Computed values

When an O atom (of a hydroxyl; neighbours In at 2.14 Å (which has 5 O), In at 2.22 Å (6 O), In at 2.33 Å (5 O); H at 1.001 Å; 1.0 Å from the defect) at interstitial H (charge +1; as a hydroxyl; nearest metals In at 2.5 Å, In at 2.6 Å, In at 2.7 Å, In at 2.9 Å and In at 3.0 Å) in a-InZnO (In:Zn = 5:1) (smeared by 1 eV, energy axis anchored to the peak position measured for ZnO) is calculated with LAK with a full core hole on r2SCAN geometries (remark: such values missed their lab check; a learned potential made the glass), the photon energy at which the O K-edge absorption cross section first reaches 0.25 Mb is 533.56 eV, the spectral centroid E_c of the oxygen K-edge absorption in the range 528 to 548 eV is 539.36 eV, the location of the 1st of 2 maxima in the O K-edge absorption cross-section is 535.1 eV and the O K-edge XAS peak position (peak 2 of 2) is 539.1 eV.

We ran HSE on a substitutional Ca impurity at the Al site paired with a substitutional Zn impurity at the Al site (CaAl–ZnAl) in wurtzite AlN (charge 0, spin 1, about C1 symmetry, nucleus: Al with 4 N at 1.86 to 1.90 Å, 1.9 Å from the atom with the most spin, the lower in isotropic coupling's size of 2 such) (remark: the isotropic part lacks core polarization) and found that its ²⁷Al isotropic hyperfine coupling constant is -13.4 MHz and its axial part b of the aluminum-27 hyperfine interaction (A∥ = A_iso + 2b) is 0.48 MHz.

When an O atom (neighbours Ga at 1.91 Å (which has 5 O), Ga at 2.02 Å (4 O), In at 2.12 Å (6 O), In at 2.43 Å (7 O); 2.51 Å from the defect) at an O vacancy with one H 2.1 Å away (charge -1; as H on metal; the missing O was bonded to 2 Ga and 1 Zn; the metals nearest to the vacant site are Ga at 1.6 Å, Zn at 1.9 Å, Ga at 1.9 Å, Ga at 2.7 Å and Zn at 3.4 Å) in amorphous In-Ga-Zn oxide (In:Ga:Zn = 2:1:1) is calculated with HSE06 ΔSCF on r2SCAN geometries (remark: not checked against measurements; a learned potential made the glass; it may ionize in a larger cell; metals trap two of the electrons, and in HSE06 such forms are almost never as stable as charge +1; without the cell's charged background, about 0.2 eV higher per unit of positive charge), the O 1s core-level shift (CLS) from the mean O binding energy in the pristine film is 0.06 eV.

We ran r2SCAN ΔSCF on r2SCAN+rVV10 geometries on a surface Ga atom (bonded to 3 N, and to 2 F of the adsorbate; 1.8 Å below the adsorbate-free surface's top heavy atom) beside reacted MoF6 (turned into F6MoO (with O from the slab, on Ga)) on GaN(0001) with H2O adsorbed on a quarter of the first-layer Ga atoms and OH on all the others (coverage 0.95 × 10¹⁴ cm⁻²) (remark: its lab check passed, but had no case like this; the slab has an unscreened polarization field; the surface is metastable, as it has a lower form; the slab's own field lowers the top's lines by roughly 0.2 eV against the substrate's; its calibration, in a metal, may not carry over; other products may be lower) and found that its BE(Ga 2p3/2) relative to E_vac of the surface prior to adsorption (single-line experimental calibration) is 1122.70 eV.

When an O atom (bonded to 3 In; 2.59 Å from the defect) at an O vacancy holding two H (charge 0; as two H on metals; the missing O was bonded to 1 In and 2 Ga; nearest metals Ga at 2.0 Å, Ga at 2.1 Å, In at 2.4 Å, In at 2.9 Å and Ga at 3.6 Å) in amorphous In-Ga oxide (In:Ga = 2:1) is calculated with r²SCAN (remark: such values missed their lab check; a learned potential made the glass), the C_Q(¹⁷O) is 5.97 MHz and the quadrupolar asymmetry parameter η_Q is 0.25.

When interstitial Ag in α-Al2O3 [R-3c] (net spin 1 μB at charge 0 and 0 μB at charge -1, in a metastable form at charge 0) is calculated with HISS (remark: one charge is never the lowest (negative U); such barriers missed their lab check, and real ones can be far lower), the classical barrier to electron trapping by the defect in charge state 0, from configuration-coordinate curves is 0.05 eV and the Marcus electron-capture barrier, q = 0 is 0.02 eV.

When a Ti vacancy paired with interstitial H (V_{Ti}–H_{i}) in tetragonal SrTiO3 [I4/mcm, no. 140] (charge state -3, C1 symmetry, close to Cs) is calculated with r²SCAN (remark: the perfect host has unstable modes in r2SCAN), the length of the defect's H-O bond is 0.972 Å, the d(H···O) from the defect H to the closest acceptor it faces is 2.171 Å and the total spin magnetic moment is 0 μ_B.

When gaseous Me2C=CH2 (name: isobutene) is calculated with binary-encounter-Bethe (BEB) theory on G0W0 levels//ωB97X-D3(BJ) (remark: not checked against measurements), the electron-impact TICS at 10 eV is 0.0689 Å², the electron-impact TICS at 12 eV is 0.386 Å², the electron-impact TICS at 15 eV is 1.32 Å², the electron-impact TICS at 20 eV is 3.85 Å², the electron-impact TICS at 30 eV is 7.59 Å² and the electron-impact TICS at 50 eV is 10.6 Å².

We ran r2SCAN on r2SCAN+rVV10 geometries on an F atom (bonded to Zr of the surface) of intact adsorbed ClF3 on hydroxylated monoclinic ZrO2(-111), with 4.5 bridging OH per nm² (coverage 0.75 per nm²) (remark: at best metastable, as a reacted form is lower) and found that its ground-state Bader charge of F is -0.62 e, its Bader charge on core-ionised F, counting the hole's positive charge is 0.01 e and its adsorbate Bader electron gain in the core-hole state (overstates charge transfer) is 0.26.

We ran harmonic transition-state theory on rev-vdW-DF2 on the reaction Al(N(CH3)2)3* → Al(N(CH3)2)2* + N(CH3)2* on Al/Ni-terminated NiAl(110) precovered with 3.0 (Cp) per nm² (1.64 nm² cell) (remark: this method missed its lab check on clean surfaces' barriers; the layer rearranges into a higher form than its reference, and a lower one may exist; may be too fast, as any rise to the separated fragments isn't counted) and found that its log10 of the forward rate coefficient in s⁻¹ at 200 °C is -2.7, its log10 of the forward rate coefficient in s⁻¹ at 300 °C is -0.5, its log10 of the forward rate coefficient in s⁻¹ at 400 °C is 1.0 and its log10 of the reactive sticking probability at 300 °C, assuming no blocking by the layer is -11.1.

When Hf on Se's site in free-standing monolayer 2H-MoSe2 is calculated with rev-vdW-DF2, the lowest-energy charge state for a mid-gap Fermi level is 0.00 e.

When ZrO2 (polar orthorhombic, No. 29) doped with Al and V on 3.12% and 3.12% of the cation sites respectively (zero stress, one Zr30AlVO64 special quasirandom structure (SQS)) is calculated with GGA-PBEsol (remark: not checked against measurements), the unit-cell edge length a is 5.269 Å, the b-axis length is 5.032 Å and the c-axis lattice parameter is 5.058 Å.

When the ligand transfer Cl* + Zn(C2H5)2 → C2H5* + ZnCl(C2H5), which hands C2H5 to a top Cu atom (originally bonded to 3 Cl) on CuCl(110) (1.60 nm² cell) is calculated with RPBE//r2SCAN+rVV10 (remark: not checked against measurements; other bonds change too; the product has a lower form; the whole slab distorted, so it may not be the real surface), the ΔE_r from isolated reactants to desorbed products is 0.38 eV and the product desorption energy is -0.73 eV.

When H interstitial in amorphous In-Ga-Zn-O (In:Ga:Zn = 3:2:1) (174-atom supercell, sample 5) is calculated with r2SCAN + transition-state theory (remark: a learned potential made the glass; the activation energy is too high, to judge by measurements), the log10 of the pre-exponential factor of the diffusion coefficient in cm²/s, q = +1, from 100 to 400 °C is -2.7.

We ran HSE06 on r2SCAN+rVV10 geometries on HfO2 + 6.25 at.% Sr (cation basis), orthorhombic Pbca, antipolar, with 3.12% of O sites empty to balance the dopant charge (lattice-matched to the polar phase's (001) plane under -2% biaxial strain, own minimum-energy orientation, cation disorder from a single Hf30Sr2O62 SQS) (remark: not checked against measurements) and found that its calculated electronic band gap (counting any defect levels) is 5.85 eV.

We ran RPBE on r2SCAN geometries on a substitutional Ni impurity at the Hf site (NiHf) in hexagonal HfB2 [P6/mmm, no. 191] (rich limits from the elemental reference phases or the onset of spontaneous vacancy formation, neglecting secondary compound phases) (remark: not checked against measurements; may not be converged with the cell's size) and found that its solution energy of Ni under Hf-rich conditions, relative to bulk Ni is 4.05 eV and its solution energy of Ni under B-rich conditions, relative to bulk Ni is 1.12 eV.

When a freestanding nanowire (growth direction [100], diameter 0.93 nm) of orthorhombic ZrSi2 [Cmcm, no. 63] (modeled as a periodic Zr5Si10 cell of 15 atoms) is calculated with RPBE on rescaled r2SCAN geometries (remark: partly reconstructed from the ideal cut; its moments gain little, and may vanish with more k-points), the maximum magnetic moment per atomic site is 0.17 μ_B, the minimum local magnetic moment (negative if antiparallel to the largest) is 0.00 μ_B and the sum of local magnetic moments per 15-atom cell is 0.54 μ_B.

When a single Cl adatom on Pd(111) is calculated with transition-state theory on PBEsol (remark: the same calculation in r2SCAN+rVV10 missed its lab check on barriers), the jump rate per path along the easiest diffusion direction at 25 °C is 8.1e+08 s⁻¹, the jump rate per path along the easiest diffusion direction at 100 °C is 4.4e+09 s⁻¹, the jump rate per path along the easiest diffusion direction at 250 °C is 3e+10 s⁻¹ and the jump rate per path along the easiest diffusion direction at 400 °C is 8.6e+10 s⁻¹.

We ran r²SCAN on Mg substituting for Ga at the Ga core of an intrinsic (vacancy-type) Frank partial in cubic GaAs [F-43m, no. 216] (partial with b = 1/3⟨111⟩ bounding a (111) stacking fault, ξ ∥ ⟨110⟩, lowest-energy core of those found, 1 defect per 16.0 Å of line length) (remark: this method missed its lab check in Si; includes the potential of a charged line, which depends on the cell) and found that its binding energy to the dislocation in charge state -1 (positive = attractive) is 0.68 eV.

We ran ωB97M-V/SMD//B3LYP-D4 on the aqueous cleavage of the Si-Ge bond of SiH2-Ge on an edge of a ten-atom cage cut from silicon and capped with H, as on a (100) face, with Si elsewhere (a cluster model of SiGe) by HF2⁻ (with 3 extra explicit water molecules and 1 M etchant, via an associative route) (remark: this method missed its lab check; no saddle was found, so a constrained structure stands in for it) and found that its electronic energy of the silicon–germanium bond cleavage transition state (TS2) referenced to the infinitely separated reactants is 18.9 kJ mol⁻¹.

When an N atom (bonded to 2 C and Si, and to Ti of the surface) of intact adsorbed SiMe2(NMe2)2 on hydroxylated anatase TiO2(001) at a terminal OH coverage of 4.7 nm⁻² (coverage 0.78 × 10¹⁴ cm⁻²) is calculated with HSE06 ΔSCF on r2SCAN+rVV10 geometries (remark: its lab check passed, but had no case like this; the real surface's full reconstruction is left out; at best metastable, as a reacted form is lower), the BE(N 1s) relative to E_vac of the surface prior to adsorption (single-line experimental calibration) is 404.14 eV.

We ran B3LYP-D4/C-PCM on the transition state in the aqueous cleavage of the Ge-H bond of Ge(GeH3)(SiH3)2-H (a cluster model of SiGe) by HF (3 further explicit waters, etchant at 1 mol/L, direct path with no adduct; at this point: Ge-F forms, Ge-H breaks and H transfer) and found that its length of the Ge–H bond to the leaving group is 1.786 Å, its modulus of the imaginary frequency ω_i is 1073 1/cm, its d(Ge–F) of the forming bond is 2.131 Å and its ∠(incoming group···central atom–leaving group) is 176 degrees.

We ran r²SCAN on Ag solute at the (11-23)[1-100] symmetrical tilt grain boundary in hcp Ru (solute on the Ru site 3.1 Å away from the interface plane, boundary area of 0.83 nm² per solute atom) (remark: this method missed its lab check) and found that its ΔE_seg (bulk Ru substitutional reference, negative = exothermic segregation) is -0.26 eV.

When N atom adsorbed on bare GaP(110) (coverage of 0.80 × 10¹⁴ cm⁻²) is calculated with r2SCAN+rVV10 (remark: a bond of the surface opens), the distortion energy of the surface on adsorption is 1.64 eV, the interaction energy (E_int) of the distorted fragments, adsorbate and surface is -5.20 eV, the nonlocal vdW term of the adsorption energy is -0.07 eV, the change in zero-point vibrational energy on adsorption is 0.09 eV and the highest-frequency harmonic mode of the adsorbate is 941 1/cm.

When TaF4 adsorbed on Al-terminated Al3Ta(110) precovered with 2.9 C2H5 per nm² (1.4 nm² cell) is calculated with rev-vdW-DF2, the net Bader charge of the adsorbate is -1.81 e, the ΔΦ (after minus before adsorption) is -0.03 eV and the harmonic ν_max of the adsorbate is 474 1/cm.

When lanthanum interstitial in amorphous La2Si2O7 (+2 charge state, Fermi level at the middle of the gap, averaged over supercells using the most stable site in each) is calculated with HSE06 on r2SCAN geometries (remark: not checked against measurements; a learned potential made the glass; charge or spin leaves the guest in some cells), the solution energy with a gas-phase La atom as reference is -6.85 eV.

We ran GGA-PBEsol on the band of the Al-Cl stretch of Cl bonded to Al (one mode per cell) at the reacting site before the step O-H* + O-AlCl2* → (O)2AlCl* + HCl (earlier: AlCl3 monomer binds at O-H and loses Cl as HCl) on amorphous InGaZnO4 slab bearing 6.9 OH per square nanometer of surface (supercell cross-section 1.2 nm²) (remark: such values missed their lab check in r2SCAN+rVV10; one small patch, and a learned potential made the glass; other bonds also changed, which the equation doesn't show) and found that its harmonic frequency is 525 1/cm.

We ran HSE06-D3(BJ)//r2SCAN+rVV10 with a ωB97M-V cluster correction on the etch step (*O)SiF3 + HCl(g) → *OH + SiClF3(g) (HCl breaking the last Si-O back bond; once the site has reacted with 2 HF) on a-SiO2 with F at an areal density of 4.1 × 10¹⁴ cm⁻² (at the Si atom initially coordinated to three F at 1.56, 1.57 and 1.57 Å and one O at 1.60 Å, breaking the 1.60 Å bond, 1.45 nm² supercell) (remark: not checked against measurements; one patch of a glass that a learned potential made; one site of one small amorphous model; the surface is metastable, as it has a lower form) and found that its energy change on adsorption of the intact reactant (negative if bound) is -0.22 eV, its relative energy of the separated products (separated reactants = 0) is 0.55 eV, its adsorbed product complex energy with respect to the isolated reactants is 0.15 eV and its desorption energy of the gas-phase product is 0.40 eV.

We ran rev-vdW-DF2 on the band of the C-C stretch of CH3 bonded to C (the lower in wavenumber of 2 such; one mode per cell) at the reacting site after the step AsH2C(CH3)3(g) → AsHC(CH3)3* + H* (at two bonded surface atoms (bare Al and bare As)) on uncovered AlAs(110) surface (supercell cross-section 1.4 nm²) (remark: the product may have lower forms) and found that its harmonic frequency is 800 1/cm.

We ran r2SCAN+rVV10 with HSE06 band edges on a substitutional Re impurity at the As site (ReAs) in monoclinic As2Se3 [C2/m, no. 12] (Wyckoff letter i, multiplicity 4, bonded to 6 Se, mean bond length 2.68 Å) (remark: this method missed its lab check on levels) and found that its ZPL for capture of a valence-band hole (initial charge state -1) is 0.77 eV, its lattice relaxation energy for hole capture by the -1 charge state is 0.34 eV and its classical activation barrier to radiationless hole capture at a centre of charge -1 is 0.13 eV.

We ran HSE06-D3(BJ) on r2SCAN+rVV10 geometries on a bilayer of α-In2Se3-type In2Te3 (fourfold side down) in AbBcA CaAbC stacking (site order: bottom to top, uppercase = anion) (remark: not checked against measurements; a layer's own planes slip at some shifts, so it may keep its form only by symmetry; sensitive to the layer spacing, which this method didn't relax) and found that its energy relative to the AbBcA BcCaB stacking is 26.54 meV per unit cell.

When the gas-phase dissociative ionization e⁻ + GeEtCl3 → GeEtCl2 + Cl⁺ + 2 e⁻ is calculated with CCSD(T)//ωB97X-D3(BJ) (remark: not checked against measurements), the minimum energy thermochemically required for the reaction at 0 K is 16.96 eV.